{"formula": "TiPtAl", "sg": "P63/mmc", "case": "(11-20) surface, slab: large", "xc": "RPBE", "ΔE_H (RPBE) [eV]": -0.616}
{"formula": "Zr5Sn3Si", "sg": "P63/mcm", "case": "(10-10) surface", "xc": "RPBE", "ΔE_H (RPBE) [eV]": -0.73, "ΔE_O (RPBE) [eV]": -2.18, "RPBE adsorption energy of H relative to that of O [eV]": 1.45}
{"formula": "CuPd6Zn2", "sg": "P4_2/mnm", "case": "(301) surface plane", "xc": "RPBE", "ΔE_H (RPBE) [eV]": -0.45, "OOH adsorption energy (RPBE) [eV]": 3.903, "RPBE adsorption energy difference ΔE_H − ΔE_OOH [eV]": -4.35}
{"formula": "Co2O5P", "sg": "I4_1/amd", "case": "(001) surface plane", "xc": "RPBE", "ΔE_H (RPBE) [eV]": -0.93}
{"formula": "CaV2O6", "sg": "C2/m", "case": "(20-1) surface", "xc": "RPBE", "ΔE_H (RPBE) [eV]": -0.02}
{"formula": "Al3AuNb2", "sg": "P6_3/mmc", "xc": "RPBE", "ΔE_H (RPBE) [eV]": -0.62}
{"formula": "Co4MnSn6", "sg": "Cm", "case": "(10-1) surface plane", "xc": "RPBE", "ΔE_H (RPBE) [eV]": -0.77, "ΔE_S (RPBE) [eV]": -1.866, "RPBE adsorption energy of H relative to that of S [eV]": 1.10}
{"formula": "As3LaZn3", "sg": "Pnma", "case": "(100) surface plane", "xc": "RPBE", "ΔE_H (RPBE) [eV]": 0.78}
{"formula": "MnP2W", "sg": "P2_1/m", "case": "(10-1) surface plane, slab: large", "xc": "RPBE", "ΔE_H (RPBE) [eV]": -0.79, "ΔE_Cl (RPBE) [eV]": -1.57, "RPBE adsorption energy of H relative to that of Cl [eV]": 0.78}
{"formula": "Mn5GeB2", "sg": "I4/mcm", "case": "(001) surface, slab: large", "xc": "RPBE", "ΔE_H (RPBE) [eV]": -0.41, "ΔE_N (RPBE) [eV]": -1.38, "RPBE adsorption energy of H relative to that of N [eV]": 0.976}
{"formula": "SnTeTm2", "sg": "I4_1/amd", "xc": "RPBE", "ΔE_H (RPBE) [eV]": 0.32}
{"formula": "pyrite-type Ir3Te8", "sg": "R-3", "case": "(10-11) surface plane", "xc": "RPBE", "ΔE_H (RPBE) [eV]": -0.619, "CO adsorption energy (RPBE) [eV]": -1.46, "RPBE adsorption energy difference ΔE_H − ΔE_CO [eV]": 0.84}
{"formula": "AsPtRb", "sg": "P2_1/c", "case": "(100) surface plane", "xc": "RPBE", "remark": "relaxed again to an a axis 6% longer than its try's", "ΔE_H (RPBE) [eV]": 0.28, "ΔE_O (RPBE) [eV]": 0.44, "RPBE adsorption energy of H relative to that of O [eV]": -0.17}
{"formula": "O8SnTi3", "sg": "P2/m", "case": "(100) surface plane", "xc": "RPBE", "ΔE_H (RPBE) [eV]": 0.07}
{"formula": "FeCo3Al2", "sg": "P4/mmm", "case": "(110) surface", "xc": "RPBE", "ΔE_H (RPBE) [eV]": -0.50, "ΔE_N (RPBE) [eV]": -0.49, "RPBE adsorption energy of H relative to that of N [eV]": -0.003}
{"formula": "Mg6Si2Sr", "sg": "P4/mmm", "case": "(112) surface plane", "xc": "RPBE", "ΔE_H (RPBE) [eV]": -0.29}
{"formula": "InO9V3", "sg": "C2/c", "case": "(101) surface plane", "xc": "RPBE", "remark": "relaxed again to a volume 9% larger than its try's", "ΔE_H (RPBE) [eV]": -0.54}
{"formula": "NiCu2Zn", "sg": "P4/mmm", "case": "(111) surface", "xc": "RPBE", "remark": "relaxed again to a volume 8% larger than its try's", "ΔE_H (RPBE) [eV]": -0.467, "CO adsorption energy (RPBE) [eV]": -1.49, "RPBE adsorption energy difference ΔE_H − ΔE_CO [eV]": 1.02}
{"formula": "GeN2Ti4", "sg": "P6_3/mmc", "case": "(0001) surface plane, slab: large", "xc": "RPBE", "ΔE_H (RPBE) [eV]": -1.167}
{"formula": "YPt7Sb2", "sg": "I4/mmm", "case": "(001) surface", "xc": "RPBE", "ΔE_H (RPBE) [eV]": -0.273, "CO adsorption energy (RPBE) [eV]": -1.16, "RPBE adsorption energy difference ΔE_H − ΔE_CO [eV]": 0.89}
{"formula": "Ga2GeTe", "sg": "I-42d", "case": "(110) surface plane, slab: large", "xc": "RPBE", "remark": "relaxed again to a volume 10% larger than its try's", "ΔE_H (RPBE) [eV]": 0.33}
{"formula": "Al2AsBi", "sg": "I-42d", "xc": "RPBE", "remark": "relaxed again to a volume 10% larger than its try's", "ΔE_H (RPBE) [eV]": 0.55}
{"formula": "CuMnPt6", "sg": "Fm-3m", "case": "(111) surface plane", "xc": "RPBE", "ΔE_H (RPBE) [eV]": -0.31, "ΔE_O (RPBE) [eV]": 0.89, "RPBE adsorption energy of H relative to that of O [eV]": -1.19}
{"formula": "CaGa", "sg": "R-3m", "case": "(0001) surface plane", "xc": "RPBE", "ΔE_H (RPBE) [eV]": -0.44, "ΔE_O (RPBE) [eV]": -2.32, "RPBE adsorption energy of H relative to that of O [eV]": 1.88}
{"formula": "L12 GeNi3", "case": "(111) surface plane", "xc": "RPBE", "ΔE_H (RPBE) [eV]": -0.77, "ΔE_S (RPBE) [eV]": -1.485, "RPBE adsorption energy of H relative to that of S [eV]": 0.72}
{"formula": "Co2FeSi", "sg": "Fm-3m", "case": "(110) surface plane", "xc": "RPBE", "ΔE_H (RPBE) [eV]": -0.57, "CH3 adsorption energy (RPBE) [eV]": 0.68, "RPBE adsorption energy difference ΔE_H − ΔE_CH3 [eV]": -1.26}
{"formula": "Ge6Mn6Sc", "sg": "P6/mmm", "case": "(10-10) surface plane, slab: large", "xc": "RPBE", "ΔE_H (RPBE) [eV]": -0.38, "ΔE_N (RPBE) [eV]": -1.03, "RPBE adsorption energy of H relative to that of N [eV]": 0.643}
{"formula": "Ir3Ti4W", "sg": "Im-3m", "case": "(110) surface plane, slab: large", "xc": "RPBE", "ΔE_H (RPBE) [eV]": -1.034}
{"formula": "Ge5Rh3Sr2", "sg": "Ibam", "case": "(101) surface plane, slab: large", "xc": "RPBE", "ΔE_H (RPBE) [eV]": -0.224}
{"formula": "Fe5Ir4", "sg": "I4/mmm", "case": "(301) surface plane", "xc": "RPBE", "ΔE_H (RPBE) [eV]": -0.50, "ΔE_S (RPBE) [eV]": -1.74, "RPBE adsorption energy of H relative to that of S [eV]": 1.23}
{"formula": "LaMg6Zn2", "sg": "P4/mmm", "case": "(112) surface plane", "xc": "RPBE", "ΔE_H (RPBE) [eV]": -0.31}
{"formula": "AsPo2SiZr2", "sg": "P-4m2", "case": "(001) surface plane", "xc": "RPBE", "ΔE_H (RPBE) [eV]": 0.702, "CO adsorption energy (RPBE) [eV]": -0.01, "RPBE adsorption energy difference ΔE_H − ΔE_CO [eV]": 0.71}